First-principles data

amorphous GaZnO_x (Ga/Zn = 1/5), Zn atom (bonded to 4 O; 2.80 Å from the defect) at interstitial H (charge -1; as H on metal; nearest metals Zn at 1.6 Å, Zn at 1.7 Å, Zn at 2.8 Å, Zn at 3.1 Å and Zn at 3.2 Å) by DFT-r2SCAN (remark: such values missed their lab check; a learned potential made the glass; usually not the lowest form at this charge; includes a lasting rearrangement of the glass) => C_Q(⁶⁷Zn) 27.3 MHz, η_Q 0.34